First-principles data

## In at the Σ11 (113)[1-10] symmetric tilt grain boundary in fcc Cu, substituting for Cu 1.2 Å from the boundary plane, one solute atom per 0.85 nm²
r²SCAN results
remark: this method missed its lab check
energy of the segregated solute minus that of the solute on a substitutional site in bulk Cu: -0.21 eV